Computed values

According to r2SCAN+rVV10, VNb₃O₁₀ (Pm, No. 6) has an average volume per atom of 13.4 Å^3/atom.